Calculated properties

1. CuMg2GaS4 (space group I-42m): HSE06 BTE-calculated κ_latt in the direction of easiest heat flow at room temperature (DFT-HSE06) 5.88 W/(m·K)
2. Ge1 S1 Y2 (space group R-3m, No. 166): r²SCAN E_f -1.7 eV/atom
3. Sc1 Si2 (space group Cmcm, No. 63): r2SCAN, with independent particles k (film, λ = 193 nm) 2.57, refractive index n of the film at 193 nm 1.42, absorber thickness for OD = 3 at λ = 193 nm 42 nm
4. Zn2GeSiAs4 (space group I-4): HSE06 magnetic moment 0.0 Bohr magnetons per atom
5. In3Si23 (space group Pm-3n): r²SCAN plasma frequency anisotropy ωp,mid/ωp,max along the principal axes 1, fraction of incident solar radiation absorbed by a flat surface 55 %, visible light transmission (VLT) at 200 nm film thickness 0.00 %, quasi-static Q_LSPR (−ε1/ε2) at 555 nm 0.00, optical reflectivity at a wavelength of 555 nm 49 %, reflectance difference between polarizations at 555 nm 0 points
6. C2 Hf1 Nb1 (space group R-3m, No. 166): r²SCAN phonon-limited resistivity at room temperature along the most conductive direction (r2SCAN) 19.81 μΩ cm
7. B4 O7 Sr1 (space group Pmn2_1, No. 31): r2SCAN+rVV10 B0 164 GPa
8. LiCuGe (space group P-6m2), (0001) surface: r²SCAN WF 3.2 eV